First-principles data

| compound | space group | system | theory | remark | E$_f$ [eV/atom] | measured |
|---|---|---|---|---|---|---|
| Zr$_3$S$_2$Se$_2$Te$_2$ | C2 | - | rVV10 | - | -1.27 | - |
| Ta2W3Mo2 | Fmm2 | - | GGA-PBEsol | - | -0.06 | - |
| Janus PtSSe | P3m1 | sheet, 1 layer | GGA-PBEsol | doubtful: it includes the strain energy of another functional's geometry | -0.37 | - |
| Sn$_4$SeS$_3$ | Pm$\bar{3}$m | - | PET-MAD-S 1.6 (machine-learned potential) | - | -0.41 | - |
| TaNbP2 | Cm | - | GGA-PBEsol | - | -1.06 | - |
| HfZr$_2$N$_3$ | I4/mmm | - | LDA | doubtful: it includes the strain energy of another functional's geometry | -2.18 | - |
| Sn$_3$SiSSe$_7$ | P1 | - | GGA-PBE | - | -0.35 | - |
| WMoS$_3$Te | Pm | 2D sheet, 1L | LDA | doubtful: it includes the strain energy of another functional's geometry | -0.78 | - |
| Pt$_3$CoSi$_4$ | Cm | - | GGA-PBEsol | - | -0.73 | - |
| WSiGe | Pmmn | - | PET-OMat-S (machine-learned potential) | - | -0.11 | - |
| TiTaAl$_4$ | Amm2 | - | GGA-PBEsol | doubtful: it includes the strain energy of another functional's geometry | -0.34 | - |
| Li$_2$AuGa | F$\bar{4}$3m | - | GGA-PBEsol | - | -0.52 | - |
| wurtzite indium phosphide | - | - | GGA-PBE | - | -0.24 | InP (sphalerite, F-43m): formation enthalpy = -22 kcal/mol (298 K) |
| GeBi$_2$Te$_4$ | R3m | - | PET-OMat-S (machine-learned potential) | doubtful: it includes the strain energy of another functional's geometry | -0.17 | GeBi2Te4 (R-3m): formation enthalpy = -114 kJ/mol |
| In$_2$Ga$_4$P$_2$SbAs$_3$ | P1 | - | r²SCAN | - | -0.39 | - |
| In$_5$AlAs$_2$Sb$_4$ | Pm | - | PBE+D3 | - | -0.17 | - |
| Zr$_3$Si | P4$_2$/n | - | LDA | doubtful: it includes the strain energy of another functional's geometry | -0.59 | formation enthalpy = -52 kcal/mol (single crystal, 298.15 K) |
| RbGa$_3$ | I$\bar{4}$m2 | - | PET-OMat-S (machine-learned potential) | - | -0.16 | - |
| CuSnO2 | P4mm | - | SevenNet-l3i5 (machine-learned potential) | doubtful: it includes the strain energy of another functional's geometry | -0.85 | - |
| 3R-tungsten disulfide | - | 2D sheet, 1L | LDA | doubtful: it includes the strain energy of another functional's geometry | -0.98 | - |
| HfSiO$_4$ (hafnium silicate) | F$\bar{4}$3m | - | GGA-PBEsol | doubtful: it includes the strain energy of another functional's geometry | -3.11 | HfSiO4 (hafnon (zircon structure), I41/amd): formation enthalpy = -2050.6 kJ/mol (298 K, drop solution calorimetry) |
| Sn$_4$Ge$_9$Si$_3$ | P3m1 | - | LDA | - | 0.09 | - |
| TaZrS$_4$ | P2/m | 2D sheet, 1L | LDA | doubtful: it includes the strain energy of another functional's geometry | -1.37 | - |
| BiSbTe$_3$ | R3m | - | PBE+D3(BJ) | - | -0.17 | - |